Simulation summary

With r²SCAN+SOC, we obtain for tetragonal Ba₂TaS₂Se₂ (space group #139) (remark: doubtful: it includes the strain energy of another functional's geometry) a heat of formation of -1.88 eV/atom. Calculations on the (100) surface of Mg2CdS2Se (space group Cmc21) (6.2 Å film) with HSE06 yield a calculated smallest valence-to-conduction band gap at the same k-point of 3.658 eV. Calculations on a (001)-oriented surface of orthorhombic Mg₈PdAu₂ (space group #71) (18.7 Å thick film) with HSE06 yield an E_vac − EF of 3.83 eV. Calculations on monoclinic W₂V₂S₂Te₅Se (space group #8) with r²SCAN+D3(BJ) yield a volume of 23.0 Å^3/atom. With PBEsol, we obtain for a (101̄0) thin film of LiYCu₂P₂ (ca. 14 Å thick, outermost copper exchanged for gold) an E_vac − EF of 4.44 eV. Calculations on the Sb_Sn defect in tetragonal Sc₂Pd₂Sn (space group #127) (1/6 substitution) with PBEsol (remark: doubtful) yield a ΔE_sub of -0.10 eV. With PBEsol, we obtain for a (110)-oriented surface of tetragonal TaCu₂Zn₃ (space group #123) (4.0 Å thick film) (remark: doubtful) a density of states within about 0.2 eV of the Fermi energy of 0.461 states/eV per atom. With r²SCAN-L, we obtain for tetragonal VMoFe₂ (space group #123) (remark: doubtful: it includes the strain energy of another functional's geometry) a heat of formation of 0.05 eV/atom. With PBEsol, we obtain for the neutral V_Pd defect (site 1 of 5) in tetragonal HfMnPd₁₄ (space group #123) (relative to the pure elements, supercell of 32 atoms) a defect formation energy of 1.67 eV. With LDA, we obtain for a (001)-oriented surface of orthorhombic ScTi₃ (space group #59) (10.4 Å thick film) a density of states within about 0.2 eV of the Fermi energy of 1.577 states/eV per atom. Calculations on the As_S defect (site 2 of 2) in monoclinic Na₃BS₃ (space group #15) (1/12 substitution) with r²SCAN yield a net spin magnetisation per cell of 1 μ_B and a maximum atom-resolved spin moment of 0.246 μ_B. Calculations on rhombohedral V₄W (space group #166) with PBEsol yield a calculated Eg of 0.00 eV. Calculations on the Li_Mg defect in hexagonal Mg₃Ir₂CuIn₃ (space group #189) (1/9 substitution) with HSE06 yield a ΔE_sub of 0.23 eV. Calculations on a (0001)-oriented surface of trigonal Co₂Ni₃Cu (space group #164) (6.1 Å thick film) with PBEsol yield a net spin moment of 0.93 Bohr magnetons per atom. Calculations on hexagonal IrCo₂ (space group #187) with SevenNet-l3i5 (machine-learned potential) (remark: not the ground state) yield a B0 of 229 GPa. With r²SCAN+SOC, we obtain for a (0001)-oriented surface of hexagonal TaRh₃ (space group #194) (11.0 Å thick film) a specific surface energy of 2.55 J/m2.